We ran r²SCAN+SOC on Ti3Mn2Al3 in No. 71 and found that its spin magnetization is 0.10 T.
We ran r²SCAN+rVV10 on Ba5OS4 in I4 and found that its effective mass of electrons in the (001) plane is 0.49 m_e and its c-axis electron effective mass is 0.68 m_e.